Simulation summary

compound & space group & case & method & result \\
\hline
CuPd₂Fe & P4/mmm & under uniaxial strain of +1.5% in the [001] direction, other dimensions fixed & DFT (PBEsol) & lowest optical phonon at the zone centre (negative if imaginary) 104.9 cm⁻¹ \\
TiMg₆O₈ & Fm3̄m & ε_[001] = -1.5%, uniaxial & SevenNet-0 (machine-learned potential) & lowest optical phonon at the zone centre (negative if imaginary) 155.7 cm⁻¹ \\
Pb₂ZrSnO₇ & C2 & - & r2SCAN meta-GGA & lowest optical phonon at the zone centre (negative if imaginary) -66.34 cm⁻¹ \\
InYK₂O₄ & P2/m & - & r2SCAN meta-GGA & lowest optical phonon at the zone centre (negative if imaginary) 107.2 cm⁻¹; mean electronic relative permittivity 3.495; long-wavelength refractive index (mean over directions) 1.870 \\
GaBa₂SbO₆ & Fm3̄m & - & r2SCAN meta-GGA & lowest optical phonon at the zone centre (negative if imaginary) 134.5 cm⁻¹; birefringence (extraordinary less ordinary index) 0.000 \\
InGd₅ & P4/mmm & - & SevenNet-0 (machine-learned potential) & lowest optical phonon at the zone centre (negative if imaginary) 26.52 cm⁻¹ \\
beta-GaSe & P63/mmc & +1% biaxial strain in the (10-10) plane & PET-OMat-S+D3(BJ) (machine-learned potential) & lowest optical phonon at the zone centre (negative if imaginary) 15.71 cm⁻¹ \\
Ga₂Au₂Ba & I4/mmm & - & r2SCAN meta-GGA & lowest optical phonon at the zone centre (negative if imaginary) 57.25 cm⁻¹ \\
antiperovskite SnCa₃O & Pm3̄m & ε_[111] = -4.5%, uniaxial & CHGNet 0.3.0 (machine-learned potential) & lowest optical phonon at the zone centre (negative if imaginary) -185.3 cm⁻¹ \\
wurtzite magnesium selenide & P6₃mc & ε_[11̄00] = +2.25%, uniaxial & DFT (PBEsol) & lowest optical phonon at the zone centre (negative if imaginary) 54.13 cm⁻¹ \\
Sn₂CaS₃ & P3̄m1 & - & DFT-LDA & lowest optical phonon at the zone centre (negative if imaginary) 62.86 cm⁻¹ \\
AuAsS2 & Pm & on the lattice of AuPS2 & BEEF-vdW & lowest optical phonon at the zone centre (negative if imaginary) 68.89 cm⁻¹ \\
ordered NiS₀.₅Te₀.₅ & P4̄m2 & cell parameters taken from Cu₂STe & PET-OMat-S (machine-learned potential) & lowest optical phonon at the zone centre (negative if imaginary) 97.86 cm⁻¹ \\
BaSb₂O₆ (barium metaantimonate) & P4/mmm & -1% isotropic strain within the (001) plane & PET-OMAD-S (machine-learned potential) & lowest optical phonon at the zone centre (negative if imaginary) 101.8 cm⁻¹ \\
LaPt2Al2 & P4/mmm & - & MACE-MPA-0 (machine-learned potential) & lowest optical phonon at the zone centre (negative if imaginary) 81.23 cm⁻¹ \\
Sb₂GaP₃ & R3 & - & r2SCAN meta-GGA & lowest optical phonon at the zone centre (negative if imaginary) -113.4 cm⁻¹ \\
V₃C₂N & Immm & - & DFT (PBEsol) & lowest optical phonon at the zone centre (negative if imaginary) 108.1 cm⁻¹ \\
MgPt2Zn2Ga2 & R-3m & - & PET-MAD-S 1.6 (machine-learned potential) & lowest optical phonon at the zone centre (negative if imaginary) 51.70 cm⁻¹ \\
BaNiF₆ (barium hexafluoronickelate(IV)) & R3̄ & - & r2SCAN meta-GGA & lowest optical phonon at the zone centre (negative if imaginary) 27.63 cm⁻¹; mean electronic relative permittivity 2.863; long-wavelength refractive index (mean over directions) 1.692 \\
Ba6MgZnS8 & R32 & - & r2SCAN meta-GGA & lowest optical phonon at the zone centre (negative if imaginary) 58.06 cm⁻¹ \\
MgZrN2 & R-3m & at 5 GPa & DFT (PBEsol) & lowest optical phonon at the zone centre (negative if imaginary) 182.9 cm⁻¹; mean electronic relative permittivity 8.892; mean lattice thermal conductivity at 300 K 21.43 W/(m K); lattice thermal conductivity across the c axis at 300 K 24.51 W/(m K); lattice thermal conductivity along the c axis at 300 K 15.28 W/(m K); mean lattice thermal conductivity at 300 K with a single isotope of each element 22.51 W/(m K) \\
NiNb₅ & Cmmm & P = 15 GPa & r2SCAN meta-GGA & lowest optical phonon at the zone centre (negative if imaginary) 112.2 cm⁻¹ \\
Ga₂S₂Se & Cc & - & HSE06 hybrid DFT & lowest optical phonon at the zone centre (negative if imaginary) 65.01 cm⁻¹ \\
LiK2BiBr6 & R3 & - & r2SCAN meta-GGA & lowest optical phonon at the zone centre (negative if imaginary) 27.98 cm⁻¹; mean electronic relative permittivity 3.454; long-wavelength refractive index (mean over directions) 1.859; birefringence (extraordinary less ordinary index) 0.006 \\